Calculated properties

Formula, Symmetry, Case, Method, Remark, Result, lab value
rhombohedral Sr6CdZr(BO3)6, "R-3, No. 148", -, DD-r²SCANH with spin-orbit coupling, -, energy by which the lowest direct gap exceeds the band gap with the DD-r2SCANH functional 0.08 eV, -
hexagonal UCoAl, "P-62m, No. 189", (11-21) surface plane, r²SCAN, -, adsorption energy of intact H2O (r²SCAN) -0.72 eV, -
La3Ni4P4O2, I4/mmm, -, PBEsol, -, formation energy -1.6 eV per atom, -
tetragonal AgCdGaTe3, "I-42d, No. 122", (106) surface plane, r²SCAN, -, γ_surf 0.3 J m-2, -
orthorhombic Zr3ZnN, "Cmcm, No. 63", -, r²SCAN+rVV10, -, magnetic moment per atom 0.0 Bohr magnetons per atom, -
tetragonal Ag2CdSiTe4, "I-42m, No. 121", "V_Te[0] defect, Te-rich", r²SCAN+rVV10, -, ΔEf 1.8 eV, -
Zr6NiBi2, P-62m, "(10-10) surface, no spin", r²SCAN, -, γ_surf 1.4 J m-2, -
Fe2Co4GaSi, R-3m, (0001) surface, r²SCAN, -, work function φ 4.6 eV, -
monoclinic ScHf4N6, "C2/m, No. 12", -, r²SCAN, -, K0 220 GPa, -
tetragonal LaNiBN, "P4/nmm, No. 129", -, r²SCAN, -, formation energy -1.0 eV per atom, -
trigonal Ca18Ga17AlSe18S27, "P3m1, No. 156", -, vdW-DF-cx, -, atomic volume 24 Å^3/atom, -
SmVO4, I41/a, -, HSE06, 4f levels left out, "computed smallest direct band-gap energy Eg,dir 4.55 eV", -
orthorhombic Co(H2PO2)Cl·H2O, "Pbca, No. 61", -, r²SCAN+rVV10, -, energy barrier for interlayer sliding 13.31 meV/Å²; sliding barrier ΔE_slide (larger value if there are two inequivalent gaps) 13.31 meV/Å², -
monoclinic Sc5Se8, "C2/m, No. 12", -, PBEsol, -, formation energy -1.6 eV per atom, -
monoclinic CoTiAs2O6, "C2/c, No. 15", -, r²SCAN+U, -, atomic volume 13 Å^3/atom, -
orthorhombic SrO3, "Aea2, No. 41", N_O defect, "the study of a defect (r²SCAN, against HSE06's band edges)", -, defect formation energy at mid-gap under the most favorable growth conditions 2.12 eV, -
orthorhombic Zr4InGe7, "Pmm2, No. 25", -, r²SCAN, -, formation energy -0.6 eV per atom, -
Ba3SrTa2O9, P63/mmc, -, HSE06, -, "computed smallest direct band-gap energy Eg,dir 5.49 eV", -
GdCu9In2, P4/mbm, interstitial H, r²SCAN, -, E_bind (single H interstitial) 0.11 eV; relaxation volume of one H interstitial 1.7 Å³; change in total cell magnetisation on addition of one hydrogen atom 0.06 μB, -
Ti5Al2C3 MAX phase, -, isolated Fe impurity, PBEsol, -, E_sol(Fe_Al) 1.39 eV; heat of solution of iron on the aluminum sublattice at the solubility limit 1.99 eV; change in supercell volume on replacing one aluminum atom with iron -3.4 Å³, -
Re3Ni, Pmmn, -, r²SCAN+rVV10, -, formation energy -0.1 eV per atom, -
orthorhombic Pt2Al, "Pnma, No. 62", (013) surface plane, r²SCAN, -, γ_surf 1.7 J m-2, -
L12 ScGa3, Pm-3m, (111) surface, r²SCAN, "on (111), O next to Sc, H to Ga and Sc", "H2O dissociation barrier relative to the adsorbed molecule at the r2SCAN level 0.84 eV; DFT-r2SCAN reaction barrier for H2O dissociation starting from the free molecule and clean surface 0.11 eV; energy of dissociatively adsorbed H2O with adjacent fragments, using the r²SCAN functional -0.63 eV; TS energy for H2O bond scission calculated with the r2SCAN meta-GGA 0.11 eV", -
orthorhombic Mg4PdGa3, "Pmm2, No. 25", (112) surface plane, r²SCAN, -, γ_surf 0.9 J m-2, -
A15 trichromium silicide, -, (211) surface plane, r²SCAN, -, work function φ 4.1 eV, "Cr3Si (phase not stated): work function 3.23 eV (1400 K, thermionic emission)"
orthorhombic Sr2Bi2S5, "Pnma, No. 62", -, r²SCAN+rVV10, -, density ρ 5.36 g cm⁻³; signed distance to the hull of all other phases (positive above) 21 meV/atom; cohesive energy 4.06 eV per atom, -
orthorhombic MgNi2Si2, "Cmcm, No. 63", "(113) surface plane, no spin", r²SCAN, -, γ_surf 1.2 J m-2, -
orthorhombic NdNiGa2, "Cmmm, No. 65", -, r²SCAN, -, formation energy -0.7 eV per atom, -
tetragonal Al2SbAs, "I-42d, No. 122", -, r²SCAN+rVV10, -, static dielectric constant for point-charge screening 11.0, -
hexagonal Pt2B, "P63/mmc, No. 194", -, r²SCAN, -, density ρ 17.36 g cm⁻³; signed distance to the hull of all other phases (positive above) 91 meV/atom; cohesive energy 6.04 eV per atom; DOS at the Fermi level 0.60 per eV per atom, -
monoclinic Ba2Cd2(PO4)2(SeO3), "P21/c, No. 14", -, r²SCAN, -, atomic volume 16 Å^3/atom, -
tetragonal ScCo2B2, "I4/mmm, No. 139", -, r²SCAN, -, atomic volume 10 Å^3/atom, -